{"compound": "Mn replacing Ti at the (131) twin boundary of C54-type TiSi2", "system": "areal solute density 2.74 atoms/nm², lattice parameters ordered a < b < c", "method": "r²SCAN", "shortest Mn-Si distance [Å]": 2.42, "Bader charge of the Mn solute [e]": 0.24, "expansion normal to the boundary, relative to the clean one [Å]": 0.01}